Computed values

At the optB86b-vdW level, an As-on-O substitution in monoclinic AgNCO (space group P2_1/m) (1 in 8) (remark: doubtful: it includes the strain energy of another functional's geometry) shows a substitution energy of 1.91 eV. According to PET-OMat-S (machine-learned potential), an Al-on-Ge substitution in tetragonal GaMnGe (space group P4/nmm) (1 in 8) has a substitution energy of -0.17 eV. According to PET-OMat-S (machine-learned potential), Na substituting for Ir in NbIr3 (space group Pm-3m) (1 in 24) has a substitution energy of 3.24 eV. According to PBEsol, a Hf-on-Sc substitution in rhombohedral BiScMg2O6 (space group R3) (1 in 7) has a substitution energy of -0.46 eV.